Simulation summary

At the r2SCAN level, an In atom (bonded to 6 O; to 5 O without the defect; 2.55 Å from the defect) at interstitial H (charge -1; as a hydroxyl; nearest metals Zn at 2.3 Å, Zn at 2.5 Å, In at 2.6 Å, In at 2.6 Å and Ga at 3.0 Å) in a-InGaZnO4 (cooling rate 3 K/ps) (remark: such values missed their lab check, which had only other elements; a learned potential made the glass; it may ionize in a larger cell; metals trap two of the electrons, and in HSE06 such forms are almost never as stable as charge +1) shows a ¹¹⁵In quadrupole coupling C_Q (eQV_zz/h) of -178 MHz and an EFG asymmetry parameter η of 0.54.